First-principles data

We ran r²SCAN ΔSCF on r²SCAN+rVV10 geometries on a Hf atom (in C6H18HfN3; bonded to 3 N, and to 2 O of the surface) of the adsorbed product of the step O-H* + HfCp(NMe2)3 → O-Hf(NMe2)3* + CpH on hydroxylated monoclinic HfO₂(1̄11) surface (2.3 terminal OH/nm², 2.3 bridging OH/nm²) (adsorbed at an areal density of 0.76/nm²) (remark: its lab check passed, but had no case like this; its calibration, in a metal, may not carry over; the product may have lower forms; less sure for a transition metal in a compound) and found that its Hf 4f7/2 core-level binding energy (CLBE, from the surface's pre-adsorption vacuum level, aligned to one measured peak) is 20.61 eV.